Computed values

Compound & System & Method & Remark & ν_O-H (harmonic) [cm-1] & d(O–H) [Å] & Bader net charge on hydrogen [e] \\
\hline
interstitial H in amorphous InGaZnO4 (cooling rate of 3 × 10¹² K/s) & q = -1, hydroxyl with O–Ga = 1.86 Å and O–Zn = 1.96 Å, next O at 1.76 Å from H & DFT-r2SCAN & a learned potential made the glass; this method's wavenumbers just missed their lab check & 3376 & 0.982 & 0.61 \\